DFT results

r2SCAN+U gives Mg$_{4}$CuO$_{5}$ (P2$_{1}$/m, no. 11) a cell volume per atom of 9.4 A^3/atom.